DFT results

DD-r2SCANH with spin-orbit coupling predicts that NaCaSbO4 (Pbcn) has a computed energy gap of 6.17 eV. r2SCAN+rVV10 gives LiAlSiTe2Se2 (C2) a formation enthalpy of -0.70 eV atom⁻¹. r2SCAN+rVV10 gives Y2Mg2Si2Te (P63/mmc) a shear modulus of 46 GPa and an E of 112 GPa. r2SCAN gives Cu2In3 (P-3m1) a crystallographic density D_x of 8.13 g/cc, an energy relative to competing phases of 85 meV per atom, an atomisation energy per atom of 2.98 eV atom⁻¹ and a D(E_F) of 0.35 per eV per atom. r2SCAN predicts that the (-111) surface of Sr32Ge8N31H (P1) has a γ_surf of 0.71 J/m^2. r2SCAN gives Y11ThTa3TcO28 (P2) a lowest optical phonon frequency at Γ of 39 1/cm and a maximum phonon frequency ω_max at the Gamma point (no NAC) of 885 1/cm. r2SCAN+U gives the magnesium nickel manganese oxide MgNiMn3O8 (R-3m) an average volume per atom of 10.8 A^3/atom. r2SCAN+rVV10 predicts that the bismuth sulfide Bi3S4 (R-3m) has an exfoliation energy normalised by in-plane area of 18.4 meV Å⁻² and an exfoliation energy per unit area without the van der Waals term of 3.7 meV Å⁻².